Relaxed structures from a DFT study of the aqueous cleavage of the Ga-O bond of Ga(OH)2(H2O)-OZn(OH)(H2O)2 (a cluster model of an oxide of In, Ga, Zn or Sn, such as IGZO or ITO) by oxalic acid; 3 further explicit waters

They can include metastable forms and fragments. Learned potentials proposed many of the starting structures.

An intermediate (2 C, 1 Ga, 17 H, 14 O and 1 Zn atoms, singlet), relaxed in B3LYP-D4 in a continuum of water:
35
pbc="F F F"
O 0.14 2.861 -0.65
Zn -0.524 1.41 0.806
O -2.599 1.701 0.436
O 2.394 1.458 -1.353
O -0.515 0.016 -0.726
Ga 0.276 -1.67 -0.378
O -1.219 -2.122 0.736
O 1.607 -1.656 0.945
O -0.587 3.007 2.241
O 0.113 -3.233 -1.536
C 0.868 -3.298 -2.584
O 0.885 -4.23 -3.381
C 1.801 -2.058 -2.786
O 2.552 -2.002 -3.759
O 1.678 -1.179 -1.863
O -3.489 -0.816 0.081
O -1.048 -0.023 2.323
O 1.549 1.02 1.304
H -4.192 -1.095 0.686
H -3.004 0.795 0.324
H -3.078 2.115 1.17
H -0.121 0.412 -1.515
H -2.7 -1.376 0.319
H 0.233 3.073 2.757
H 2.482 -1.791 0.553
H 1.639 0.025 1.307
H -1.295 2.918 2.9
H -1.199 -3.022 1.091
H 0.38 3.718 -0.264
H -0.334 -0.141 2.968
H 3.179 1.773 -1.823
H -1.144 -0.91 1.861
H 0.972 2.499 -1.04
H 2.238 0.535 -1.662
H 2.064 1.285 0.513

An intermediate (2 C, 1 Ga, 17 H, 14 O and 1 Zn atoms, singlet), relaxed in B3LYP-D4 in a continuum of water:
35
pbc="F F F"
O 0.149 2.86 -0.62
Zn -0.473 1.376 0.824
O -2.565 1.692 0.526
O -3.431 -0.817 0.043
O -0.43 0 -0.728
Ga 0.366 -1.682 -0.378
O -1.171 -2.171 0.67
O 1.686 -1.652 0.959
O -0.519 2.938 2.3
O 0.27 -3.227 -1.566
C 1.074 -3.26 -2.58
O 1.14 -4.174 -3.395
C 1.998 -2.004 -2.711
O 2.788 -1.914 -3.65
O 1.823 -1.148 -1.774
O 2.448 1.517 -1.316
O -1.003 -0.092 2.3
O 1.595 1.011 1.318
H 3.243 1.842 -1.764
H -2.757 2.237 -0.252
H -2.955 0.793 0.33
H -0.019 0.411 -1.501
H 2.331 0.581 -1.605
H 0.175 2.845 2.973
H 1.35 -2.073 1.764
H 1.71 0.018 1.307
H -1.352 2.99 2.797
H -1.165 -3.082 0.996
H 0.366 3.717 -0.221
H -1.132 -0.965 1.821
H -4.137 -1.115 0.636
H -1.858 0.11 2.71
H 0.993 2.524 -1.009
H -2.646 -1.389 0.261
H 2.11 1.303 0.536

An intermediate (2 C, 1 Ga, 17 H, 14 O and 1 Zn atoms, singlet), relaxed in B3LYP-D4 in a continuum of water:
35
pbc="F F F"
O 0.756 3.166 0.442
Zn -0.436 1.739 1.111
O 1.149 0.871 2.25
O -1.622 0.131 1.788
O 0.363 0.207 -0.699
Ga 0.583 -1.796 -0.295
O -1.248 -1.833 0.066
O 1.813 -1.338 1.012
O 2.371 1.767 -0.975
O 0.865 -3.787 -0.23
C 1.266 -4.294 -1.341
O 1.51 -5.48 -1.551
C 1.438 -3.243 -2.489
O 1.809 -3.587 -3.604
O 1.156 -2.029 -2.139
O -1.26 2.855 2.775
O -2.79 -0.194 -1.425
O -2.048 2.102 -0.248
H -2.224 2.781 2.87
H 1.449 0.006 1.829
H 1.927 1.449 2.244
H -1.538 -0.672 1.194
H -1.083 3.808 2.713
H 1.214 0.732 -0.918
H 2.124 -2.104 1.515
H -1.798 2.74 -0.934
H 2.493 2.14 -1.861
H -1.582 -2.723 0.255
H 0.263 3.807 -0.09
H 1.795 2.44 -0.456
H -1.331 -0.166 2.664
H -2.239 -0.871 -0.951
H -2.552 -0.277 -2.361
H -0.26 0.375 -1.425
H -2.336 1.279 -0.736

The products' complex (2 C, 1 Ga, 17 H, 14 O and 1 Zn atoms, singlet), relaxed in B3LYP-D4 in a continuum of water:
35
pbc="F F F"
O 1.787 -0.149 -0.971
Zn 1.024 1.257 0.444
O 0.978 2.722 -1.16
O 1.059 -0.25 1.881
O -1.045 1.132 0.089
Ga -1.019 -2.505 -0.147
O -1.773 -4.116 -0.589
O -2.07 -1.28 0.782
O 0.521 -2.658 0.859
O -0.268 0.14 -4.381
C -0.776 0.292 -3.256
O -0.926 1.378 -2.618
C -1.307 -0.953 -2.519
O -2.461 -1.342 -2.673
O -0.444 -1.497 -1.704
O 3.089 1.819 0.761
O -1.329 -0.294 3.189
O 0.599 2.778 1.911
H 1.031 -0.686 -1.314
H 0.407 2.357 -1.876
H 1.847 2.872 -1.564
H 0.965 -1.155 1.467
H 0.268 -0.192 2.476
H -2.461 -4.007 -1.263
H -3.015 -1.365 0.587
H -1.462 0.268 0.346
H 1.228 -3.13 0.393
H 2.164 0.293 -1.747
H 1.049 2.651 2.762
H 3.271 2.223 1.625
H -1.697 -0.731 2.379
H -0.348 2.802 2.126
H -1.182 1.219 -0.887
H 3.698 1.065 0.701
H -1.401 -0.956 3.893

The products' complex (2 C, 1 Ga, 17 H, 14 O and 1 Zn atoms, singlet), relaxed in B3LYP-D4 in a continuum of water:
35
pbc="F F F"
O 2.604 1.783 -1.786
Zn 1.53 0.132 -0.894
O 0.66 -1.643 -0.136
O 1.828 -1.709 2.36
O 0.51 1.581 0.242
Ga -2.822 0.292 -0.111
O -4.657 0.039 -0.314
O -2.165 -0.75 -1.599
O -1.977 1.933 -0.514
O -1.619 -0.803 1.054
C -1.527 -0.475 2.296
O -0.718 -0.941 3.099
C -2.548 0.62 2.737
O -2.605 0.959 3.922
O -3.248 1.077 1.775
O 2.88 -1.081 -2.092
O 3.019 0.054 0.657
O 0.12 0.085 -2.428
H 2.441 -1.841 -2.507
H -0.226 -1.419 0.242
H 1.167 -1.947 0.647
H 2.216 -2.352 2.971
H 3.604 -1.462 -1.57
H -1.866 2.012 -1.473
H -2.796 -0.744 -2.333
H -0.805 -0.237 -2.118
H -0.455 1.737 -0.023
H -4.842 -0.445 -1.131
H 2.108 2.618 -1.777
H 3.215 0.924 1.037
H 0.932 -1.489 2.71
H 2.698 -0.505 1.406
H 2.861 1.645 -2.712
H 0.506 1.399 1.193
H -0.023 0.955 -2.831

The reactants' complex (2 C, 1 Ga, 17 H, 14 O and 1 Zn atoms, singlet), relaxed in B3LYP-D4 in a continuum of water:
35
pbc="F F F"
O 1.316 -1.609 1.486
Zn 1.439 -0.619 -0.407
O 3.033 0.592 0.383
O 0.033 -2.04 -1.143
O 0.038 0.811 0.135
Ga -1.234 0.571 1.486
O -0.483 1.452 2.94
O 2.083 0.654 2.918
O 1.49 0.322 -2.342
O -2.144 -0.77 -1.955
C -2.102 0.441 -2.274
O -1.086 1.143 -2.514
C -3.46 1.155 -2.394
O -4.031 1.559 -1.286
O -3.978 1.322 -3.491
O 3.001 -1.954 -1.093
O -2.882 1.245 0.932
O -1.317 -1.245 1.894
H 0.34 -1.647 1.686
H 3.083 1.456 -0.056
H 2.791 0.782 1.325
H 0.378 -2.563 -1.882
H -0.775 -1.568 -1.501
H -0.349 1.21 -0.664
H 2.553 0.861 3.739
H 1.765 -0.289 -3.043
H 0.548 0.567 -2.546
H -0.941 1.257 3.772
H 1.676 -0.997 2.166
H 2.768 -2.895 -1.037
H 3.818 -1.863 -0.576
H -3.173 1.996 1.473
H -3.495 1.387 -0.406
H 1.154 1.01 3.018
H -1.857 -1.735 1.256

The reactants' complex (2 C, 1 Ga, 17 H, 14 O and 1 Zn atoms, singlet), relaxed in B3LYP-D4 in a continuum of water:
35
pbc="F F F"
O 0.709 -1.448 1.985
Zn 1.432 -0.833 0.066
O 2.908 0.393 1.043
O 0.119 -2.269 -0.802
O 0.124 0.78 -0.011
Ga -1.449 0.921 0.982
O 1.385 0.962 3.205
O 2.945 -2.376 0.101
O -0.962 2.006 2.415
O -1.593 -1.038 -2.423
C -1.393 0.132 -2.819
O -0.305 0.768 -2.828
C -2.618 0.881 -3.37
O -3.37 1.532 -2.518
O -2.871 0.852 -4.568
O 2.022 -0.296 -1.93
O -2.814 1.645 -0.066
O -1.85 -0.824 1.497
H -0.282 -1.365 1.921
H 3.146 1.164 0.506
H 2.471 0.755 1.855
H -0.506 -1.816 -1.438
H -0.449 -2.691 -0.139
H -0.023 1.029 -0.941
H 3.851 -2.028 0.083
H 1.659 1.263 4.083
H -1.634 2.03 3.113
H 0.52 1.419 2.998
H 0.966 -0.753 2.631
H 1.2 0.023 -2.392
H 2.338 -1.054 -2.445
H -2.992 2.57 0.167
H -3.066 1.517 -1.517
H 2.894 -2.994 -0.646
H -2.511 -0.857 2.203
